Calculated properties

compound, space group, system, method, remark, result
Hf3Mo2CrN6, P3m1, -, r²SCAN, not the ground state, density of states within about 0.4 eV of the Fermi level 0.326 states/eV per atom; spin polarisation near the Fermi level 4.66 %; largest spin moment on one atom 2.148 μB
NiPtFeMn, Cmmm, at 4.5 GPa, r²SCAN, -, net moment 1.7 μB/atom